We ran LAK on r2SCAN geometries on an In atom (bonded to 5 O; 3.14 Å from the defect) at an O vacancy (charge +2; the missing O was bonded to 1 In and 3 Zn; nearest metals Zn at 1.8 Å, Zn at 2.7 Å, In at 3.1 Å, Zn at 3.5 Å and Ga at 3.6 Å) in amorphous In-Ga-Zn oxide (In:Ga:Zn = 2:1:2) (remark: such values missed their lab check, which had only other elements; a learned potential made the glass; includes a lasting rearrangement of the glass) and found that its QCC C_Q for In-115 is -367 MHz.

When an In atom (bonded to 5 O; 3.94 Å from the defect) at an O vacancy holding one H (charge +1; as H on metal; the missing O was bonded to 2 In and 1 Ga; nearest metals Ga at 1.6 Å, In at 2.2 Å, In at 2.6 Å, In at 3.2 Å and In at 3.6 Å) in amorphous phase of In-Ga-Zn-O with 3:1:1 cation stoichiometry is calculated with HSE06 on r2SCAN geometries (remark: such values missed their lab check, which had only other elements; a learned potential made the glass), the QCC C_Q for In-115 is 243 MHz.

When an In atom (bonded to 6 O at 2.12 to 2.39 Å) in amorphous phase of In-Ga-Zn-O with 10:1:1 cation stoichiometry (undefected host, quenched structure no. 1) is calculated with LAK on r2SCAN geometries (remark: such values missed their lab check, which had only other elements; a learned potential made the glass), the QCC C_Q for In-115 is -194 MHz.

When an In atom (bonded to 6 O; 2.74 Å from the defect) at interstitial H (charge -1; as a hydroxyl; nearest metals In at 2.3 Å, In at 2.6 Å, In at 2.7 Å, In at 2.8 Å and In at 3.0 Å) in glassy In₂O₃ is calculated with r2SCAN (remark: such values missed their lab check, which had only other elements; a learned potential made the glass; it may ionize in a larger cell; metals trap two of the electrons, and in HSE06 such forms are almost never as stable as charge +1; includes a lasting rearrangement of the glass), the QCC C_Q for In-115 is 324 MHz and the quadrupole asymmetry parameter η is 0.32.